{"formula": "TaAs", "sg": "I41md", "case": "free-standing 1.17 nm thick (001) film, 8 atomic layers, unlike faces with the top one Ta-terminated, with 8.4 N atoms/nm² adsorbed in an ordered layer on the top face", "xc": "RPBE on rescaled r2SCAN geometries", "density of states at the Fermi level (per atom of the conductor) [states/(eV atom)]": 0.432}
{"formula": "Ir₅₄Ta₃₆N₁₀ in amorphous form", "case": "melt-and-quench method", "xc": "PBEsol", "remark": "a learned potential made the glass", "density of states at the Fermi level [states/(eV atom)]": 0.56}